When the reaction SiH2Cl* → SiH2* + Cl* (further dissociation; following SiH2Cl2 → SiH2Cl* + Cl*; the grafted Si is bonded to three Cu of the surface) on clean Cu(111) (0.88 nm² simulation cell) is calculated with RPBE//r²SCAN+rVV10 (remark: not checked against measurements), the reaction energy is 0.38 eV. When the reaction Ru(OH)* + H* → Ru* + H2O* on Ru(10-15) is calculated with optB88-vdW//rev-vdW-DF2 (remark: this method puts whole depositions too far uphill), the ΔrE for separately adsorbed species is 0.74 eV. When the reaction HfCl4 → HfCl3* + Cl* (opening one of the surface's Si-O bonds) on α-cristobalite SiO2(101) slab with 4.9 Si-H terminations per nm² of surface (1.63 nm² periodic slab model) is calculated with ωB97M-V//r²SCAN+rVV10 (remark: not checked against measurements), the reaction energy to the adsorbed products, relative to the separated reactants is 0.57 eV. We ran optB88-vdW//rev-vdW-DF2 on the reaction CH* → C* + H* on Al/Sc-terminated Al3Sc(111) precovered with 14.6 N per nm² (periodic surface cell of 1.16 square nanometres) (remark: not checked against measurements; the surface itself rearranges; the layer rearranges into a lower form than its reference; the layer rearranges into a higher form than its reference, and a lower one may exist; the layer has a lower arrangement that the search missed; may include a further rebuilding of the surface) and found that its ΔrE for separately adsorbed species is -0.98 eV. When the reaction Mo(CO)6 → Mo(CO)5* + CO at a full inhibitor layer of CF3COOH (bound by CF3COOH + NH2* → C2O2F3* + NH3; 3.4 per nm²) on a-Si3N4 surface bearing 4.3 NH2 groups and 4.3 NH groups per nm² (1.16 nm² periodic slab model) is calculated with rev-vdW-DF2//r²SCAN+rVV10 (remark: not checked against measurements; its edge-sharing tetrahedra may be unusually reactive; one patch of a glass that a learned potential made; the slab has a lower form), the reaction energy to the adsorbed products, relative to the separated reactants is 1.29 eV and the reaction energy between isolated reactants and isolated products is 1.40 eV. When CH3C(CH)CH* → CH3CCH* + CH* on Al/Ir-terminated IrAl(110) is calculated with rev-vdW-DF2 (remark: not checked against measurements), the ΔrE for separately adsorbed species is 0.08 eV. When the reaction O-H* + Mo(cht)(CO)3 → O-Mo(CO)3(cht·H)* (Mo(cht)(CO)3 = tricarbonyl(cycloheptatriene)molybdenum) on O-covered TiN(111) (1 ML O in the sites the next N layer would occupy), 1/3 of the O carrying H (0.93 nm² periodic slab model) is calculated with r²SCAN+rVV10 (remark: not checked against measurements; a structure isn't fully relaxed), the energy of the adsorbed products relative to the separated reactants, with surface annealing is -0.56 eV. We ran optB88-vdW//r²SCAN+rVV10 on the reaction Mo(MeCp)(CO)2(NO) → Mo(MeCp)(CO)(NO)* + CO* (Mo(MeCp)(CO)2(NO) = dicarbonyl(methylcyclopentadienyl)(nitrosyl)molybdenum) at a full inhibitor layer of butanethiol (bound by BuSH → C4H9* + S* + ½ H2; 2.7 per nm²) on clean W(110) (1.48 nm² periodic slab model) (remark: not checked against measurements; other bonds change too; the inhibitors move aside, over an unknown barrier) and found that its reaction energy to the adsorbed products, relative to the separated reactants is -5.98 eV.